Simulation summary

A C atom (in CO; bonded to O, and to 4 W of the surface) of the adsorbed product of the step CoCp(CO)2 → Co(C5H5)(CO)* + CO* on bare W(110) slab (coverage 0.88 × 10¹⁴ cm⁻²) was studied in RPBE ΔSCF on r2SCAN+rVV10 geometries (remark: not checked against measurements; the product may have lower forms), where its core-level C 1s binding-energy shift (relative to C bonded to O and Co in gaseous CoCp(CO)2, after adding the adsorbate-free surface's work function) equals -3.10 eV.

the conversion of HF and GeH(SiH₃)₃ to GeHF(SiH₃)₂ and SiH₄ in an aqueous medium (in pure water, 1 M undissociated molecules, continuum solvation only) was studied in r2SCAN-D4/SMD//B3LYP-D4 (remark: checked against only a few measurements; the continuum hydrates HF too weakly), where its Gibbs energy of reaction at 25 °C equals -21.2 kJ/mol.